[ωB97X-D3(BJ)] protolytic elimination of HF from RhHF5 + H2 to form RhH2F4 in the gas phase (remark: a species has a lower, rearranged form; a species is a high-lying quartet, not what would really form): Rh-H distance (new bond in the first product) = 1.51 Å, Rh-H Mayer bond order (new bond in the first product) = 0.87, Hirshfeld charge on the Rh in the first product = 0.77 e